Relaxed structures from a DFT study of As on Ga's site next to C on As's site in GaAs (F-43m)

They can include metastable forms, forms that only their symmetry keeps from distorting, and reference structures, such as a clean host or a free molecule. Many lattices were held, and may come from another functional. Learned potentials proposed many of the starting structures, and made any amorphous part.

A supercell with the defect (108 As, 1 C and 107 Ga atoms, charge +1), relaxed in r2SCAN:
216
Lattice="0 0 -17.0037 17.0042 0 0 0 -17.0043 0" pbc="T T T"
Ga 0.002 -11.343 -17.001
Ga 2.809 -2.809 -16.96
Ga 11.343 -0.002 -17.001
As 12.801 -15.565 -15.662
As 15.565 -12.801 -15.662
As 1.356 -15.568 -15.648
As 7.088 -15.585 -15.59
As 4.237 -12.762 -15.588
As 9.923 -12.755 -15.595
As 1.414 -9.92 -15.59
As 7.082 -9.924 -15.593
As 12.755 -9.923 -15.596
As 4.249 -7.086 -15.592
As 9.924 -7.082 -15.593
As 15.585 -7.088 -15.59
As 1.412 -4.261 -15.592
As 7.086 -4.249 -15.592
As 12.762 -4.237 -15.588
As 4.261 -1.412 -15.592
As 9.92 -1.414 -15.59
As 15.568 -1.356 -15.647
Ga 8.507 -17.001 -14.172
Ga 14.134 -16.945 -14.173
Ga 5.668 -14.171 -14.179
Ga 11.368 -14.162 -14.208
Ga 16.944 -14.134 -14.174
Ga 14.162 -11.368 -14.208
Ga 2.83 -11.331 -14.174
Ga 8.505 -11.338 -14.176
Ga 5.671 -8.504 -14.172
Ga 11.338 -8.505 -14.175
Ga 17.001 -8.507 -14.173
Ga 2.841 -5.677 -14.163
Ga 8.504 -5.671 -14.172
Ga 14.172 -5.668 -14.179
Ga 0.044 -2.809 -14.195
Ga 5.677 -2.841 -14.163
Ga 11.331 -2.83 -14.174
Ga 2.808 -0.044 -14.196
As 4.215 -15.583 -12.789
As 9.941 -15.581 -12.778
As 1.416 -12.762 -12.767
As 7.083 -12.756 -12.757
As 12.754 -12.754 -12.76
As 4.249 -9.92 -12.755
As 9.919 -9.919 -12.756
As 15.581 -9.941 -12.778
As 1.412 -7.086 -12.755
As 7.085 -7.085 -12.755
As 12.756 -7.084 -12.757
As 4.251 -4.251 -12.753
As 9.92 -4.249 -12.755
As 15.582 -4.215 -12.789
As 7.086 -1.412 -12.755
As 12.762 -1.416 -12.767
As 15.582 -15.582 -12.749
As 1.411 -1.412 -12.743
Ga 11.341 -16.995 -11.345
Ga 16.995 -16.995 -11.324
Ga 2.825 -14.172 -11.336
Ga 8.511 -14.172 -11.345
Ga 14.162 -14.162 -11.328
Ga 5.668 -11.338 -11.336
Ga 11.337 -11.337 -11.337
Ga 16.996 -11.342 -11.345
Ga 2.831 -8.504 -11.333
Ga 8.503 -8.503 -11.336
Ga 14.172 -8.511 -11.345
Ga 0.001 -5.654 -11.35
Ga 5.671 -5.671 -11.333
Ga 11.338 -5.668 -11.336
Ga 2.84 -2.84 -11.327
Ga 8.504 -2.831 -11.333
Ga 14.171 -2.825 -11.336
Ga 5.654 0 -11.35
As 1.414 -15.585 -9.916
As 7.082 -15.586 -9.922
As 12.753 -15.586 -9.917
As 4.247 -12.756 -9.921
As 9.921 -12.756 -9.919
As 15.586 -12.753 -9.918
As 1.411 -9.924 -9.922
As 7.084 -9.92 -9.92
As 12.756 -9.921 -9.919
As 4.249 -7.085 -9.919
As 9.92 -7.084 -9.92
As 15.586 -7.082 -9.922
As 1.412 -4.249 -9.918
As 7.085 -4.249 -9.919
As 12.756 -4.247 -9.92
As 4.249 -1.412 -9.918
As 9.924 -1.411 -9.922
As 15.585 -1.414 -9.916
Ga 2.831 -17.001 -8.497
Ga 8.514 -17 -8.49
Ga 14.173 -16.996 -8.496
Ga 5.659 -14.172 -8.493
Ga 11.339 -14.17 -8.493
Ga 16.996 -14.173 -8.496
Ga 2.828 -11.338 -8.499
Ga 8.502 -11.337 -8.502
Ga 14.17 -11.339 -8.493
Ga 5.668 -8.503 -8.501
Ga 11.337 -8.502 -8.502
Ga 17 -8.514 -8.49
Ga 2.831 -5.671 -8.5
Ga 8.503 -5.668 -8.501
Ga 14.172 -5.659 -8.493
Ga 5.671 -2.831 -8.5
Ga 11.338 -2.828 -8.499
Ga 17.001 -2.831 -8.497
As 4.226 -15.581 -7.064
As 9.949 -15.592 -7.055
As 15.585 -15.585 -7.075
As 1.409 -12.755 -7.081
As 7.085 -12.756 -7.083
As 12.757 -12.757 -7.076
As 4.248 -9.919 -7.085
As 9.919 -9.919 -7.085
As 15.592 -9.949 -7.055
As 1.411 -7.082 -7.08
As 7.084 -7.084 -7.084
As 12.756 -7.085 -7.083
As 4.249 -4.249 -7.084
As 9.919 -4.248 -7.085
As 15.581 -4.226 -7.063
As 1.414 -1.414 -7.084
As 7.082 -1.411 -7.08
As 12.755 -1.409 -7.081
Ga 5.659 -16.995 -5.663
Ga 8.511 -14.17 -5.665
Ga 5.667 -11.337 -5.668
Ga 11.337 -11.337 -5.667
Ga 2.829 -8.505 -5.666
Ga 8.502 -8.502 -5.667
Ga 14.17 -8.511 -5.666
Ga 5.668 -5.668 -5.666
Ga 11.337 -5.667 -5.668
Ga 16.996 -5.659 -5.663
Ga 2.83 -2.83 -5.673
Ga 8.505 -2.828 -5.666
Ga 0.002 -0.002 -5.661
Ga 11.392 -17 -5.612
Ga 2.796 -14.162 -5.636
Ga 14.169 -14.169 -5.641
Ga 17 -11.392 -5.612
Ga 14.162 -2.796 -5.636
As 7.087 -15.586 -4.252
As 4.245 -12.754 -4.25
As 15.586 -7.086 -4.251
As 1.342 -15.565 -4.203
As 12.842 -15.599 -4.162
As 9.928 -12.757 -4.247
As 15.598 -12.842 -4.162
As 1.409 -9.923 -4.249
As 7.085 -9.921 -4.249
As 12.757 -9.928 -4.247
As 4.247 -7.083 -4.248
As 9.921 -7.085 -4.248
As 1.416 -4.237 -4.242
As 7.084 -4.247 -4.248
As 12.754 -4.244 -4.25
As 4.237 -1.416 -4.242
As 9.923 -1.409 -4.249
As 15.565 -1.342 -4.203
Ga 2.83 -16.945 -2.87
Ga 16.945 -2.83 -2.87
Ga 8.509 -16.996 -2.832
Ga 5.676 -14.162 -2.843
Ga 11.364 -14.169 -2.835
Ga 2.796 -11.368 -2.842
Ga 14.169 -11.363 -2.835
Ga 8.511 -11.339 -2.834
Ga 5.659 -8.511 -2.832
Ga 11.339 -8.511 -2.834
Ga 16.996 -8.508 -2.832
Ga 2.825 -5.668 -2.833
Ga 8.511 -5.659 -2.832
Ga 14.162 -5.676 -2.842
Ga 5.668 -2.825 -2.833
Ga 11.368 -2.796 -2.842
Ga 14.398 -16.823 -2.607
Ga 16.823 -14.397 -2.607
As 4.255 -15.582 -1.422
As 9.929 -15.585 -1.419
C 15.637 -15.637 -1.367
As 1.342 -12.801 -1.44
As 7.087 -12.753 -1.418
As 12.842 -12.842 -1.406
As 4.226 -9.94 -1.423
As 9.949 -9.949 -1.412
As 15.585 -9.929 -1.42
As 1.414 -7.088 -1.419
As 7.082 -7.082 -1.418
As 12.753 -7.086 -1.418
As 15.582 -4.255 -1.422
As 4.215 -4.215 -1.422
As 9.941 -4.226 -1.424
As 1.356 -1.356 -1.437
As 7.088 -1.414 -1.419
As 12.801 -1.342 -1.439
As 16.796 -16.796 -0.208
Ga 14.397 -14.397 -0.181
Ga 2.83 -14.134 -0.06
Ga 14.134 -2.83 -0.059
Ga 5.68 -16.995 -0.01
Ga 8.508 -14.173 -0.009
Ga 11.392 -11.392 -0.004
Ga 5.659 -11.341 -0.009
Ga 2.832 -8.507 -0.003
Ga 8.514 -8.514 -0.004
Ga 14.173 -8.508 -0.009
Ga 5.654 -5.654 0.001
Ga 11.342 -5.659 -0.009
Ga 16.995 -5.68 -0.01
Ga 8.507 -2.831 -0.003
